Computed values

When a nearest-neighbor Hᵢ–W_Hf pair in monoclinic HfO₂ (P2₁/c, monoclinic) (charge 0, spin 1/2, about C1 symmetry, nucleus: H with 1 W at 1.64 Å, part of the defect, 1.64 Å from the atom with the most spin) is calculated with DD-PBE0 on HSE06 geometries, the isotropic hyperfine constant a of the ¹H nucleus is -54.0 MHz, the ¹H anisotropic hyperfine constant b (A∥ = a + 2b) is 10.6 MHz and the integrated spin magnetization in the atom's Voronoi volume is -0.002 electrons. We ran HSE06 on a nearest-neighbor Hᵢ–Hᵢ pair in θ-Al₂O₃ (charge -1, spin 1/2, about C1 symmetry, nucleus: H with 2 Al at 1.62 to 1.63 Å, part of the defect, 2.18 Å from the atom with the most spin) (remark: this charge is never the stable one) and found that its isotropic hyperfine constant a of the ¹H nucleus is 0.04 MHz, its ¹H anisotropic hyperfine constant b (A∥ = a + 2b) is 4.00 MHz and its integrated spin magnetization in the atom's Voronoi volume is -0.001 electrons. We ran HSE06 on a nearest-neighbor Hᵢ–Ta_Zr pair in monoclinic ZrO₂ (charge -1, spin 1/2, about C1 symmetry, nucleus: H with 1 Ta at 1.81 Å and 1 Zr at 2.18 Å, part of the defect, 1.81 Å from the atom with the most spin) and found that its isotropic hyperfine constant a of the ¹H nucleus is -22.8 MHz, its ¹H anisotropic hyperfine constant b (A∥ = a + 2b) is 7.11 MHz, its integrated spin magnetization in the atom's Voronoi volume is 0.004 electrons and its site-projected net spin of s character (PAW sphere) is -0.006 electrons. When a nearest-neighbor Hᵢ–Hf_Al pair in AlN (charge -1, spin 1/2, about C1 symmetry, nucleus: H with 2 Al at 1.80 to 1.81 Å and 1 Hf at 1.86 Å, part of the defect, 1.86 Å from the atom with the most spin) is calculated with PBEsol on HSE06 geometries, the isotropic hyperfine constant a of the ¹H nucleus is -2.06 MHz, the ¹H anisotropic hyperfine constant b (A∥ = a + 2b) is 2.27 MHz and the integrated spin magnetization in the atom's Voronoi volume is 0.004 electrons. When a nearest-neighbor Hᵢ–Mg_Hf pair in ordered Hf₀.₅Zr₀.₅O₂ (Pc, monoclinic) (polar orthorhombic phase, Hf and Zr in alternate (001) planes, charge 0, spin 1/2, about C1 symmetry, nucleus: H with 1 O at 0.98 Å, 1 Mg at 2.14 Å and 1 Zr at 2.54 Å, part of the defect, 2.98 Å from the atom with the most spin) is calculated with r2SCAN on HSE06 geometries (remark: this charge is never the stable one), the isotropic hyperfine constant a of the ¹H nucleus is -0.33 MHz, the ¹H anisotropic hyperfine constant b (A∥ = a + 2b) is 2.15 MHz and the integrated spin magnetization in the atom's Voronoi volume is 0.000 electrons. We ran r2SCAN on HSE06 geometries on a nearest-neighbor Hᵢ–O_P pair in InP (charge +1, spin 1/2, about C3v symmetry, nucleus: H with 1 O at 0.99 Å, part of the defect and with the most spin) (remark: this charge is never the stable one) and found that its isotropic hyperfine constant a of the ¹H nucleus is -15.6 MHz, its ¹H anisotropic hyperfine constant b (A∥ = a + 2b) is 19.7 MHz and its integrated spin magnetization in the atom's Voronoi volume is 0.241 electrons. When a nearest-neighbor Hᵢ–Sc_Mg pair in MgO (charge +1, spin 1/2, about C3v symmetry, nucleus: H with 4 O at 1.74 to 1.98 Å, 3 Mg at 1.88 Å and 1 Sc at 1.93 Å, part of the defect and with the most spin) is calculated with DD-PBE0 on HSE06 geometries (remark: this charge is never the stable one), the isotropic hyperfine constant a of the ¹H nucleus is 1111 MHz, the ¹H anisotropic hyperfine constant b (A∥ = a + 2b) is 2.04 MHz and the integrated spin magnetization in the atom's Voronoi volume is 0.474 electrons. We ran HSE06 on a vacancy of B next to interstitial H in BN (F-43m) (charge -1, spin 1/2, about Cs symmetry, nucleus: H with 1 N at 1.04 Å, part of the defect, 2.09 Å from the atom with the most spin) and found that its isotropic hyperfine constant a of the ¹H nucleus is 1.64 MHz, its ¹H anisotropic hyperfine constant b (A∥ = a + 2b) is 6.55 MHz and its integrated spin magnetization in the atom's Voronoi volume is 0.014 electrons. When a nearest-neighbor Hᵢ–Mg_Ga pair in GaAs (charge -1, spin 1/2, about Cs symmetry, nucleus: H with 1 As at 1.71 Å and 1 Mg at 2.08 Å, part of the defect and with the most spin) is calculated with r2SCAN on HSE06 geometries (remark: this charge is never the stable one; not fully relaxed), the isotropic hyperfine constant a of the ¹H nucleus is 444 MHz, the ¹H anisotropic hyperfine constant b (A∥ = a + 2b) is -0.93 MHz and the integrated spin magnetization in the atom's Voronoi volume is 0.229 electrons.